First-principles data

[VASP (PBE, one k-point)] tellurium in a 4-micron silicon layer with a doping density of 6×10^14 cm^-3: first defect level relative to the VBM = 0.506 eV, E_CBM − E(last level) = 0.382 eV, common logarithm of the dark current = -16.5 A/cm²
[PBE plus HSE06's difference at one k-point, with HSE06 band edges] Si layer (8 µm, 3×10^14 cm^-3 doping) with Te–Ga defect pairs: first defect level relative to the VBM = 1.00 eV, E_CBM − E(last level) = 0.154 eV